Simulation summary

When MgCu2-type Al₂La is calculated with r2SCAN-L, the N(E) within ~0.4 eV of EF is 0.550 states/eV per atom. When GaInS₂Se (space group Cmc2₁) is calculated with DFT (LDA), the hole effective mass (harmonic mean over directions) is 0.867 m_0. We ran SevenNet-l3i5 (machine-learned potential) on La4Y4Bi3Sb (space group I4mm) and found that its bulk modulus B is 54 GPa. When F₁₈Ge₂SnSr₃ (space group Immm) is calculated with HSE03, the calculated band-gap energy is 7.90 eV. When a (100)-oriented film of BaCaZn (thickness t ≈ 14 Å (ordered-cell indices), Cd substitution at the outermost Ca sites) is calculated with HISS+SOC, the N(E) within ~0.2 eV of EF is 0.834 states/eV per atom. When B₂GdRu₂(010) (space group Fddd) (4.4 Å slab) is calculated with HSEsol, the work function is 4.06 eV. We ran DFT (LDA) on the neutral point defect Asᵢ in AsCa₃P₂ (space group P6̄2m) (vs. pure elements, 36 atoms/cell) (remark: doubtful: it includes the strain energy of another functional's geometry) and found that its formation energy E_f is 0.62 eV. We ran r2SCAN+SOC on the neutral point defect V_Hf (7-fold site) in Hf₅Sn₄ (space group P6₃/mcm) (36-site supercell, μ_Hf at the Hf-rich limit) (remark: doubtful: it includes the strain energy of another functional's geometry) and found that its formation energy E_f is 1.87 eV. We ran SevenNet-l3i5 (machine-learned potential) on the neutral point defect Oᵢ in HgMg₂Se₅Zn₂ (space group Cm) (vs. pure elements, 30 atoms/cell) and found that its formation energy E_f is -0.46 eV. We ran DFT (PBEsol) on a (001)-oriented film of AuTe₄Y₅ (thickness t ≈ 9 Å (ordered-cell indices), Gd substitution at the outermost Y sites) and found that its work function is 3.16 eV. We ran DFT (r2SCAN) on the point defect Ga_Au (site 1 of 3) in Au₅Mg₄Y (space group P4/mmm) (1 out of 20) and found that its energy of substitution is 0.87 eV. When the (100) surface of ZrAl2Si (space group I4/mmm) (5.7 Å film) is calculated with DFT (r2SCAN) (remark: doubtful), the N(E) within ~0.2 eV of EF is 0.501 states/eV per atom.